Au₂Pb₃O₅F₂ (space group I4/mmm, No. 139) | PBEsol | V/N: 15.4 Å³ per atom